First-principles data

Compound & Case & Theory & Remark & κL (⊥ c, 300 K) [W/m·K] & κph(300 K) along c [W/m·K] \\
\hline
4H-silicon carbide & Cr_{Si} defect, 4H phase, Si h-site, charge q = 0, 2 unpaired spins, defect density 1e20 cm⁻³ & r²SCAN + T-matrix and Boltzmann transport & this method missed its lab check; leaves out scattering by the defect's spin or reorientation & 258 & 227 \\